Calculated properties

crystal	symmetry	method	states at the Fermi level [per eV per atom]
Sr2InGeTe5	Cmc21	r2SCAN+rVV10	0.31
Y<sub>5</sub>GeS<sub>5</sub>	C2/m	r²SCAN	0.19
TiZn<sub>7</sub>	R-3m	r²SCAN	0.39
Rh4Ge3P	Pm	r²SCAN	0.25
Hf<sub>3</sub>VGa<sub>2</sub>N<sub>2</sub>	P3m1	r²SCAN	0.28
Rh<sub>2</sub>AgGa<sub>2</sub>	P4/mbm	r²SCAN	0.35
Mg<sub>2</sub>Ag<sub>2</sub>Au<sub>3</sub>	C2/m	r²SCAN	0.24
Sr<sub>3</sub>Ni<sub>2</sub>Zn<sub>9</sub>	Immm	r²SCAN	0.50